First-principles data

formula; symmetry; case; functional; result
SrY3In4; P4/mmm; -; optB88-vdW; density of states within about 0.4 eV of the Fermi level 0.627 states/eV per atom
B11 TiAu; -; Mg substituting for Ti (Mg_Ti), 1 in 16; DFT (r2SCAN); density of states within about 0.4 eV of the Fermi level 0.620 states/eV per atom
Ti4Zn; I4/mmm; neutral Ti monovacancy (V_Ti) (next to 8 Ti and 4 Zn), 25-atom cell; MS-PBEl; density of states within about 0.4 eV of the Fermi level 1.133 states/eV per atom
AlB3P2As2; P3m1; neutral As monovacancy (V_As) (3-fold site), 32-atom cell; hybrid DFT (HSE06); density of states within about 0.4 eV of the Fermi level 0.045 states/eV per atom
CaAu6Ge2; P4/mmm; Pd substituting for Au (Pd_Au) (12-fold site), 1 in 24; r2SCAN+SOC; density of states within about 0.4 eV of the Fermi level 0.304 states/eV per atom
CoPt3Cu2; Pmm2; -; DFT (PBEsol); "density of states within about 0.4 eV of the Fermi level 1.030 states/eV per atom; spin polarisation near the Fermi level -33.94 %; largest spin moment on one atom 1.811 μB"
L12 MnPt3; Pm-3m; Li substituting for Mn (Li_Mn), 1 in 8; TM; "density of states within about 0.4 eV of the Fermi level 0.795 states/eV per atom; spin polarisation near the Fermi level 23.55 %; net spin moment of the cell 29.87 μB; largest spin moment on one atom 3.839 μB"
RhZn2Al6; P31m; -; DFT (PBEsol); density of states within about 0.4 eV of the Fermi level 0.359 states/eV per atom